Calculated properties

ωB97M-V/SMD//B3LYP-D4 run on second reaction intermediate for Si–N bond cleavage by NH₃ in the silicon nitride cluster model Si(NH₂)₃-N(SiH₃)₂ in aqueous solution, 3 further explicit waters, etchant at 1 mol/L, associative path; at this point: adduct finished: Si-N Wiberg bond order (bond to the leaving group) = 0.57, intrinsic atomic orbital charge on the central Si = 1.67 e, intrinsic atomic orbital charge on the leaving N = -1.31 e, Si-O Wiberg bond order (new bond) = 0.56
DD-PBE0 on HSE06 geometries run on diamond cubic Si (Fd3̄m), scandium interstitial, charge +2, spin 1/2, about C3v symmetry, nucleus: Si with 4 Si at 2.33 to 2.48 Å and 1 Sc at 2.49 Å, 2.49 Å from the atom with the most spin finished: net spin on the atom (in its Voronoi cell) = 0.026 electrons
LAK on r2SCAN geometries run on amorphous In-Ga-Zn oxide (In:Ga:Zn = 2:1:1), O atom (bonded to 2 In and 2 Zn; 3.12 Å from the defect) at interstitial H (charge -1; as H on metal; nearest metals In at 1.8 Å, In at 2.3 Å, Zn at 2.4 Å, Zn at 3.0 Å and Zn at 3.1 Å) (remark: such values missed their lab check; a learned potential made the glass; usually not the lowest form at this charge) finished: quadrupole coupling C_Q of ¹⁷O = -3.09 MHz
ωB97M-V//r2SCAN+rVV10 run on amorphous Si₃N₄ with surface densities of 4.3 NH₂ and 4.3 NH per nm², reaction N-H* + SiH(NMe2)3 → N-SiH(NMe2)2* + HNMe2 (SiH(NMe2)3 = tris(dimethylamino)silane), 1.16 nm² supercell (remark: not checked against measurements; its edge-sharing tetrahedra may be unusually reactive; one patch of a glass that a learned potential made; the slab has a lower form) finished: reaction energy (from the separated reactants to the adsorbed products) = -0.95 eV, reaction energy (from the separated reactants to the separated products) = -0.80 eV, desorption energy of the gaseous product = 0.16 eV
PBE0-D3(BJ)//ωB97X-D3(BJ) run on cleavage of the AlF–Cl bond in gas-phase AlFCl (remark: not checked against measurements) finished: bond dissociation energy at 0 K = 3.00 eV
scalar-relativistic r2SCAN run on an isolated pair of neutral K and Re atoms, lowest electronic state found, head-on collision, by centre-of-mass energy (remark: not checked against measurements; lacks spin-orbit coupling, which matters here) finished: distance of closest approach (at 1 eV) = 2.252 Å, distance of closest approach (at 3 eV) = 1.974 Å, distance of closest approach (at 10 eV) = 1.633 Å, distance of closest approach (at 30 eV) = 1.369 Å, distance of closest approach (at 100 eV) = 1.079 Å
r2SCAN meta-GGA run on monoclinic HfO₂(010) slab contacted on both sides by TiN(001), with a surplus of 3.7 O atoms nm⁻², Ti atom (bonded to 1 O at 1.92 Å, 4 N at 1.94 to 2.13 Å and 1 F at 2.33 Å; bonded to the added F; in the electrode's outer plane) at F on N's site (in the electrode's outer plane) in a stack (remark: one small model of the interface) finished: Bader charge of Ti (ground state) = 2.00 e
PBE0-D3(BJ) on r2SCAN+rVV10 geometries run on Si₃₀C₁₀O₅₅H₃₀ supercell representing OSG (SiCOH) with 1 terminal methyl per 3 Si, one Xe atom, deepest energy well in a single cell, centered 2.61 Å from the closest atom of the undisturbed matrix, with a closest contact of 2.98 Å between Xe and H (remark: not checked against measurements; the glass is a bond-switching model) finished: solution energy (from the free gas, negative if bound) = -0.29 eV
rev-vdW-DF2 run on Sn(OtBu)4 adsorbed on bare Cu(111), intact molecule, surface coverage 0.67 nm^-2 (remark: the same calculation in r2SCAN+rVV10 missed its lab check; partly dissociated, with a bond stretched by over 18%; at best metastable, as a reacted form is lower in r2SCAN+rVV10) finished: adsorption energy (negative if bound) = -1.71 eV
scalar-relativistic ωB97M-V run on pair of neutral Ag and I atoms in vacuum, lowest electronic state found, relative to the separated-atom limit (remark: not checked against measurements) finished: interaction energy (1.4 Å apart) = 46.47 eV, interaction energy (1.5 Å apart) = 29.54 eV, interaction energy (1.6 Å apart) = 18.44 eV, interaction energy (1.8 Å apart) = 6.139 eV, interaction energy (2 Å apart) = 0.646 eV, interaction energy (2.2 Å apart) = -1.712 eV
rev-vdW-DF2 run on Cl atom transfer from adsorbed SiClN(CH₃)₂ to the Si-terminated CoSi₂(111) surface, leaving SiN(CH₃)₂* (remark: not checked against measurements) finished: reaction energy (each species adsorbed separately) = 0.30 eV
r2SCAN meta-GGA run on ZB InP, defect pair of a silicon dopant on an indium site and a phosphorus-on-indium antisite, charge +1, Cs symmetry, local vibrational mode: the 6th highest of 10 found about its light atoms, in a phonon gap (remark: the defect has a further local mode, which wasn't calculated; further local modes may be missing) finished: share of the mode's kinetic energy (on a P 2.21 Å from the defect's Si) = 0.22, share of the mode's kinetic energy (on the defect's Si) = 0.15, share of the mode's kinetic energy (on the defect's P) = 0.14, share of the mode's kinetic energy (on a nearby In, the higher in share of 2 such) = 0.09, share of the mode's kinetic energy (on a nearby In, the lower in share of 2 such) = 0.07, share of the mode's kinetic energy (on a P 2.34 Å from the defect's Si) = 0.05